First-principles data

When methoxo(methyl)bis(methylcyclopentadienyl)hafnium adsorbed on amorphous HfO2 with a surface F density of 6.7 nm⁻² (in-plane cell area 1.19 nm²) is calculated with transition-state theory on HSE06-D3(BJ)//r²SCAN+rVV10 (remark: not checked against measurements; one patch of a glass that a learned potential made; the slab has a lower form), the Arrhenius desorption activation energy of the intact molecule at 250 °C is 2.07 eV, the log10(k_des/s⁻¹) for molecular desorption at 150 °C is -4.2, the log10(k_des/s⁻¹) for molecular desorption at 250 °C is 0.6, the log10(k_des/s⁻¹) for molecular desorption at 350 °C is 3.8 and the log10(k_des/s⁻¹) for molecular desorption at 450 °C is 6.1.
We ran transition-state theory on r²SCAN+rVV10 on RuO4 adsorbed on a full inhibitor layer of octylphosphonic acid (bound by OctPO3H2 → PC8H18O3* + ½ H2; 5.7 per nm²) on clean Ru(0001) surface (in-plane cell area 1.57 nm²) (remark: not checked against measurements; with estimated vibrations) and found that its Arrhenius desorption activation energy of the intact molecule at 250 °C is 0.83 eV, its log10 of the prefactor of molecular desorption in s⁻¹ at 250 °C is 15.4, its log10(k_des/s⁻¹) for molecular desorption at 150 °C is 5.5, its log10(k_des/s⁻¹) for molecular desorption at 250 °C is 7.4 and its log10(k_des/s⁻¹) for molecular desorption at 350 °C is 8.7.
When MoCl5 adsorbed on a full inhibitor layer of (dimethylamino)dimethyl(octyl)silane (bound by SiMe2(nOct)(NMe2) + H* → SiC10H23* + C2H7N; 2.8 per nm²), less one molecule per cell, on amorphous SiO2 surface with an OH density of 4.1 nm⁻² (in-plane cell area 1.45 nm²) is calculated with transition-state theory on r²SCAN+rVV10 (remark: not checked against measurements; a better pose may have been missed; one patch of a glass that a learned potential made; the reference layer relaxed to a lower form; the slab has a lower form; with estimated vibrations), the Arrhenius desorption activation energy of the intact molecule at 400 °C is 0.52 eV, the log10 of the prefactor of molecular desorption in s⁻¹ at 400 °C is 16.5, the log10(k_des/s⁻¹) for molecular desorption at 250 °C is 11.5 and the log10(k_des/s⁻¹) for molecular desorption at 400 °C is 12.7.
When bis(cyclopentadienyl)ruthenium adsorbed on amorphous Al2O3 with a surface F density of 7.2 nm⁻² (in-plane cell area 1.11 nm²) is calculated with transition-state theory on r²SCAN+rVV10 (remark: not checked against measurements; one patch of a glass that a learned potential made; the slab has a lower form), the Arrhenius desorption activation energy of the intact molecule at 250 °C is 0.91 eV, the log10 of the prefactor of molecular desorption in s⁻¹ at 250 °C is 16.6, the log10(k_des/s⁻¹) for molecular desorption at 150 °C is 5.8, the log10(k_des/s⁻¹) for molecular desorption at 250 °C is 7.9, the log10(k_des/s⁻¹) for molecular desorption at 350 °C is 9.3 and the log10(k_des/s⁻¹) for molecular desorption at 450 °C is 10.2.